crystal; symmetry; system; theory; remark; result
barium lanthanum silver sulfide (Ba2LaAg5S6); C2/m, #12; -; r²SCAN; -; "minimum silver–sulfur bond distance d_min 2.40 angstrom; minimum lanthanum–sulfur bond distance d_min 2.89 angstrom; minimum barium–sulfur bond distance d_min 3.19 angstrom"
(01-12)-oriented Y2CS surface; R-3m, #166; Y-terminated, with CS beneath, from the bulk band edges; r²SCAN; The ionisation energy lies outside the usual range, so it may be wrong; ionization potential 1.8 eV